DFT results

PBE+U gives VLi₃Na₂O₅ (#15) a formation energy from the elements of -2.21 eV atom⁻¹. r2SCAN meta-GGA predicts that ordered W₀.₂₅Mo₀.₇₅Te₂ (#187) (remark: doubtful: it includes the strain energy of another functional's geometry) has a formation energy from the elements of -0.26 eV atom⁻¹.